First-principles data

(1 0 0) CoPTe surface (Pca2_1), film thickness 5.8 Å
functional: mBEEF
electron affinity: 4.66 eV

K5AuCl4 (potassium gold chloride) (C2/m), (0 1 0)-oriented surface, film thickness 4.4 Å
functional: r2SCAN meta-GGA
electron affinity: 1.08 eV

NaGaAs (sodium gallium arsenide) (C2/m), (0 0 1)-oriented surface, film thickness 14.2 Å
functional: HSE06 hybrid DFT
electron affinity: 2.23 eV

YLF (YLiF4), (0 0 1)-oriented surface, film thickness 10.7 Å
functional: r2SCAN meta-GGA
electron affinity: 1.33 eV

ordered AlP0.5As0.5, (110)-cut slab, ca. 8 Å thick, outermost arsenic exchanged for antimony
functional: HSE06 hybrid DFT
electron affinity: 4.14 eV

(0 1 0) YSbS3 surface (P2_1/m), film thickness 8.1 Å
functional: HISS
electron affinity: 3.68 eV

CsRbCaCl4 (cesium rubidium calcium chloride) (I4mm), (1 0 0)-oriented surface, film thickness 8.0 Å
functional: vdW-DF-C09
electron affinity: 0.95 eV

ScAl5N6 (P31m), (10-10) surface, 14.3 Å film
functional: HISS
electron affinity: 2.14 eV

(11-20) ordered Sc0.5Al0.5N surface (P3m1), film thickness 8.3 Å
functional: mBEEF
electron affinity: 2.13 eV

BaCuAs (barium copper arsenide) (I4_1md), (1 1 0)-oriented surface, film thickness 4.7 Å
functional: DFT (PBEsol)
electron affinity: 2.73 eV

(0 1 0) ordered Hg0.4Zn0.6S surface (Imm2), film thickness 9.9 Å
functional: DFT (PBEsol)
electron affinity: 4.30 eV

(1 0 0) MoCs2OCl5 surface (I4mm), film thickness 3.6 Å
functional: HSE12s
electron affinity: 3.67 eV